DFT results

- m-HfO2(-111) fluorinated to 18.3 F atoms/nm², one impact of a neutral 50 eV Ar atom, perpendicular incidence, target point 0.1 Å from the highest Hf, line 0.54 Å from F lying 1.8 Å above the top and 0.10 Å from Hf lying at the top, substrate at 0 K, depth zero at the host's highest atom and negative above it: r²SCAN molecular dynamics (remark: the total energy wasn't well conserved; one trajectory, not a mean) gain in potential energy (at 27.5 fs) 16.45 eV, gain in potential energy (at 38.2 fs) 13.89 eV, gain in potential energy (at 70.2 fs) 20.40 eV, gain in potential energy (at 100.7 fs) 21.52 eV, gain in potential energy (at 121.2 fs) 21.90 eV, gain in potential energy (at 152 fs) 20.48 eV
- bromine-terminated silicon (100) in the 2×1 reconstruction (one Br at each end of every dimer), one impact of a neutral 25 eV Kr atom, perpendicular incidence, target point 0.1 Å from the highest Si, line 0.77 Å from Br lying 2.1 Å above the top and 0.10 Å from Si lying at the top, substrate at 0 K, depth zero at the host's highest atom and negative above it: r²SCAN molecular dynamics (remark: one trajectory, not a mean) gain in potential energy (at 59.9 fs) 3.11 eV, gain in potential energy (at 90.3 fs) 7.15 eV, gain in potential energy (at 215 fs) 16.78 eV, gain in potential energy (at 340.5 fs) 12.46 eV, gain in potential energy (at 424.5 fs) 12.19 eV, gain in potential energy (at 550.5 fs) 10.05 eV
- reconstructed a-SiO2 surface with free OH groups, further modified with 5.5 HF per nm², recoil ejection of HF from the surface, single-trajectory MD, 1.144 eV outward-normal recoil of the intact HF, which has no covalent bonds to the surface and its F 2.78 Å below the highest atom, 1.45 nm² cell, 0 K: r²SCAN molecular dynamics (remark: may be off, as the trajectory didn't conserve energy well; a learned potential made the glass) gain in potential energy (at 134.8 fs) 0.49 eV, gain in potential energy (at 163.3 fs) 0.59 eV, gain in potential energy (at 197.8 fs) 0.63 eV